Simulation summary

| Formula | Method | Remark | Result |
|---|---|---|---|
| BaTiO3(11-20) [R3m] covered by GaP(110) [F-43m] | r2SCAN+rVV10 | - | W_sep 1.25 J m⁻²; closest atomic contact across the interface 1.97 Å; interface dipole (ID) 2.18 eV |
| PdCu3(110) [Pm-3m] covered by Sn(101) [I41/amd] | r2SCAN+rVV10 | - | W_sep 2.66 J m⁻²; closest atomic contact across the interface 2.59 Å; contact potential difference V_CPD 0.0363 eV |
| I4/mmm In(001) on P-3m1 PtS2(0001) | r2SCAN+rVV10 | this method failed a lab check: work of separation | W_sep 0.523 J m⁻² |
| Ti2AlN(10-10) [P63/mmc] covered by Na(110) [Im-3m], lattice match 3 | r2SCAN+rVV10 | - | W_sep 0.781 J m⁻²; closest atomic contact across the interface 2.74 Å; contact potential difference V_CPD -1.06 eV |
| CoAl(110) [Pm-3m] covered by SrNbO3(101) [Pnma], lattice match 4 | r2SCAN+rVV10 | - | W_sep 2.86 J m⁻²; closest atomic contact across the interface 2.03 Å; contact potential difference V_CPD -2.76 eV |
| Au(111) [Fm-3m] covered by Ni3C(01-12) [R-3c] | r2SCAN+rVV10 | - | W_sep 3.22 J m⁻²; closest atomic contact across the interface 2.53 Å; contact potential difference V_CPD -0.270 eV |
| SrSi6N8(100) [Imm2] covered by RbCl(100) [Fm-3m] | r2SCAN+rVV10 | - | W_sep 0.986 J m⁻²; closest atomic contact across the interface 2.27 Å; interface dipole (ID) -2.61 eV |
| F-43m ZnS(100) on Fm-3m CdO(100) | r2SCAN+rVV10 | - | W_sep 1.01 J m⁻²; closest atomic contact across the interface 1.97 Å; interface dipole (ID) 1.10 eV |